Simulation summary

According to r2SCAN+U, MnCoBi2O6 [C2/c] has a largest atomic moment of 2.75 μB, a magnetisation of 0.59 T and a lead of parallel spins over the best other order of 7 meV per magnetic atom.
At the r2SCAN level, Co3FeO8 [Immm] shows a largest atomic moment of 1.66 μB, a magnetisation of 0.56 T, a size of the spin polarisation at Fermi level of 100 % and a lead of parallel spins over the best other order of 9 meV per magnetic atom.
According to PBE0, BiLa8Ba3F32 [P1] (remark: the magnetic order is undecided) has a largest atomic moment of 0.18 μB and a magnetisation of 0.02 T.
According to r2SCAN+U+rVV10, MoBrCl3 [P-1] has a largest atomic moment of 1.44 μB, a magnetisation of 0.00 T and a lead of parallel spins over the best other order of -20 meV per magnetic atom.